GGA-PBEsol predicts that the point defect Alᵢ in zinc-blende InAs (F4̄3m) (net charge +3 e) has a distance between Al and its 4 nearest As neighbours of 2.56 Å and a distance between Al and its 6 nearest In neighbours of 3.23 Å.